Calculations on AlCl3 on GaN(0001) where there are three F to every four outermost Ga atoms (associative (non-dissociative) adsorption at 0.95 nm⁻²) with r2SCAN+rVV10 (remark: partly dissociated, with a bond stretched by over 18%; the slab has an unscreened polarization field; at best metastable, as a reacted form is lower in r2SCAN+rVV10; a bond of the surface opens) yield a net Bader charge on the adsorbate of 0.44 e and a vacuum level shift on adsorption of -0.30 eV.

Calculations on HfCp2Cl2 adsorbed on hydroxylated monoclinic HfO2(-111), with 2.3 terminal OH and 2.3 bridging OH per nm² (coverage 0.76 per nm², intact) with rev-vdW-DF2//r2SCAN+rVV10 (remark: not checked against measurements) yield an adsorption energy (negative if bound) of -1.32 eV.

With DFT-r2SCAN, we obtain for the F-43m GaAs host with tellurium incorporated at 1.56% of the arsenic lattice positions (3.4×10²⁰ cm⁻³) (periodic charge-neutral doping, pristine r2SCAN lattice constants, SOC not included) (remark: not checked against measurements) a number of free electrons per dopant of 1.

With r2SCAN+rVV10, we obtain for RuCp2 adsorbed on fluorinated anatase TiO2(101), with 5.2 terminal F and 5.2 bridging F per nm² (coverage 0.86 per nm², intact) (remark: the gap nearly closes, so it's sensitive to the cell and method) a shortest nonbonded distance from adsorbate H to surface F of 2.50 Å and a largest change in Ru-C bond length on adsorption of 0.015 Å.

Calculations on P21/c Hf0.5Zr0.5O2 with 12.5% of the cations replaced by Ce (film constrained in plane to the (001) net of the polar phase, biaxially strained by +2%, own lowest-energy orientation, alloy modeled by one Hf14Zr14Ce4O64 SQS) with r2SCAN+rVV10 (remark: not checked against measurements) yield a shortest edge of the pseudocubic cell of 5.187 Å, a middle edge of the pseudocubic cell of 5.195 Å and a longest edge of the pseudocubic cell of 5.394 Å.

Calculations on a Zn atom (bonded to 4 O; 3.16 Å from the defect) at an O vacancy holding one H (charge +1; as H on metal; the missing O was bonded to 1 Ga and 3 Zn; nearest metals Ga at 1.7 Å, Zn at 1.9 Å, Zn at 2.5 Å, Zn at 2.6 Å and Zn at 3.2 Å) in amorphous indium gallium zinc oxide with an atomic ratio of In:Ga:Zn = 1:1:4 with DFT-r2SCAN (remark: not checked against measurements; a learned potential made the glass; includes a lasting rearrangement of the glass; without the cell's charged background, about 0.2 eV higher per unit of positive charge; with the core hole its sign may differ) yield an initial-state Zn 1s binding-energy shift (relative to its element's mean in the defect-free film) of 0.29 eV and an initial-state Zn 1s binding-energy shift (relative to the same atom without the defect) of -0.12 eV.

Calculations on the gas-phase dissociative electron attachment e⁻ + CuCl(N2) → CuCl⁻ + N2 with ωB97M-V//ωB97X-D3(BJ) (remark: not checked against measurements) yield a thermochemical threshold energy at 0 K of -0.33 eV.

With ωB97X-D3(BJ), we obtain for the homogeneous gas-phase silylation step Hf(CH3O)4 + Si2H6 → Hf(CH3O)3(SiH3) + SiH3OCH3 an activation entropy at 298 K and 1 bar (from separated reactants, singlet path) of -183.5 J/(mol K) and a zero-point contribution to the activation enthalpy (from separated reactants, singlet path) of 9.7 kJ/mol.

With ωB97M-V//ωB97X-D3(BJ), we obtain for gaseous tBuCOOH (name: pivalic acid) a O 2p share of the orbital emptied by vertical ionization of 76 %, a C 2p share of the orbital emptied by vertical ionization of 16 %, a H 1s share of the orbital emptied by vertical ionization of 4 % and a root-mean-square radius of the orbital emptied by vertical ionization of 1.6 Å.

With BEEF-vdW on rescaled rev-vdW-DF2 geometries, we obtain for the TaSi2(10-12) slab with one O atom substituted at the Ta site 4.2 Å below its Si-terminated surface (O does not stay on-site when relaxed) (remark: the same calculation in rev-vdW-DF2 missed its lab check on pure metals) a substitution energy (O taken from gaseous H2O minus H2, Ta returned to solid Ta) of 4.23 eV.

Calculations on the gas-phase reaction [WCl5]2 → 2 WCl5 with a collision-limit estimate on PBE0-D3(BJ) (remark: not checked against measurements; a ground state's spin is unsure; spin-orbit coupling is treated only roughly; at the collision or kT/h limit) yield a log10 of an upper bound on the high-pressure rate constant in s⁻¹ (400 °C) of 13.1.

Calculations on the gas-phase reaction SiCl3OCH(CH2N(CH3)2)(CH3) → CH3N(CH3)CH2C(CH3)O + SiHCl3 with transition-state theory on CCSD(T)//PBE0-D3(BJ) with Lindemann falloff (remark: the same calculation in ωB97M-V missed its lab check on main-group rates) yield a log10 of the rate constant in s⁻¹ (300 °C, in 100 Pa of N2) of -11.1.